DFT results

Compound, Space group, Method, Spin contribution to the magnetization [T]
VFe14Al intermetallic, Cmmm, r²SCAN + SOC, 2.05